Q: What does DFT (PBE) give for ScInYGaN₄ [P2/m] (remark: doubtful: it includes the strain energy of another functional's geometry)?
A: The E_form is -0.73 eV per atom.